We ran HSE06 on the tetragonal P42/nmc phase of ZrO2 with La (6.25% of cation sites) and Gd (6.25% of cation sites), charge-balanced by vacancies on 3.12% of the O sublattice (0 GPa, Zr28La2Gd2O62 quasirandom supercell, single configuration) (remark: not checked against measurements) and found that its ⟨ε∞⟩ is 4.63.
We ran HISS on a defect pair of H at an interstitial site and N at the O position in baddeleyite-type HfO2 (on O bonded to 3 Hf at 2.08 Å on average, magnetization 1 μB per cell at charge +3 and 0 μB per cell at charge +2, not the lowest-energy form at charge +3) (remark: it has rearranged away from the named sites; one charge is never the lowest (negative U); the pair isn't bound at some charges; such values missed their lab check) and found that its vertical photoluminescence energy for electron capture at charge +3 is 4.00 eV.
We ran r²SCAN on diffusion of interstitial Au in tetragonal TiAlN2 (space group I4_1/amd) (atomically ordered alloy) and found that its Bader charge of Au in the lowest-energy configuration is -0.41 e, its magnetic moment of Au in the lowest-energy state is 0.0 μ_B, its defect-induced volume change upon relaxation, lowest-energy state is 30.5 Å^3, its closest Au-N contact in the lowest-energy structure is 1.96 Å, its closest Au-Al contact in the lowest-energy structure is 2.22 Å and its closest Au-Ti contact in the lowest-energy structure is 2.44 Å.
We ran PBEsol ΔSCF on r²SCAN+rVV10 geometries on a Hf atom (bonded to 4 N, and to 2 O of the surface) of intact adsorbed Hf(NMe2)4 on bare a-InGaZnO4 (0.86 nm⁻² coverage) (remark: not checked against measurements; one small patch, and a learned potential made the glass; partly dissociated, with a bond stretched by over 18%; less sure for a transition metal in a compound) and found that its Hf 4f7/2 binding energy shift relative to Hf bonded to 4 N in gas-phase Hf(NMe2)4 is 1.99 eV.
When a Cl atom (in Cl3Si; bonded to Si, and to Al of the surface) of reacted SiCl4 (split into Cl3Si (on Al) and Cl (on Al)) on bare Al(111) (coverage 0.91 per nm²) is calculated with r²SCAN ΔSCF on r²SCAN+rVV10 geometries (remark: not checked against measurements; other products may be lower), the Cl 2p3/2 binding energy plus the adsorbate-free surface's work function minus the 2p3/2 binding energy of Cl bonded to Si in gaseous SiCl4 is -3.24 eV, the ΔBE_initial(Cl 2p3/2) vs. Cl bonded to Si in SiCl4(g), with Φ of the adsorbate-free surface added is -0.47 eV and the Cl 2p3/2 core-level shift minus its initial-state part, both relative to Cl bonded to Si in gas-phase SiCl4 and with the adsorbate-free surface work function added is -2.77 eV.
We ran r²SCAN+rVV10 on Ni adatom on free-standing graphene with a divacancy having 4 edge C atoms substituted by N (initial adsorption site, periodic layer of 70 atoms per supercell) and found that its adatom-side work function is 4.21 eV.
We ran r²SCAN on beta-Ga2O3 (C2/m) containing 1.6×10²¹ indium atoms per cubic centimeter in place of 4.17% of its gallium atoms (periodic array of neutral dopants, site beside 6 O, at the undoped r2SCAN lattice, site symmetry m) (remark: not checked against measurements) and found that its lattice strain along a if the cell were freed is 0.509 %, its lattice strain along b if the cell were freed is 0.554 %, its lattice strain normal to a and b if the cell were freed is 0.289 %, its lattice strain Δa/a0 normalised by the number of dopant atoms per unit volume is 2.84 Å^3 and its computed bandgap shift caused solely by the dopants' lattice strain is -0.106 eV.
When the reaction [C2H3O2]* + Hf(NMe2)4 → NMe2* + [C2H3O2]Hf(NMe2)3 (Hf(NMe2)4 = tetrakis(dimethylamido)hafnium) at a full inhibitor layer of acetic acid (bound by AcOH + OH* → C2H3O2* + H2O; 3.4 per nm²) on a-WO3 surface (4.1 OH nm⁻²) representing the native oxide of tungsten (slab cell with a surface area of 1.46 nm²) is calculated with rev-vdW-DF2//r²SCAN+rVV10 (remark: not checked against measurements; from a constrained structure, not a true saddle; may be too low, as electrons probably enter the slab's coarsely sampled conduction band; one patch of a glass that a learned potential made), the TS energy relative to separated reactants is 0.48 eV and the energy barrier with respect to the adsorbed state is 1.86 eV.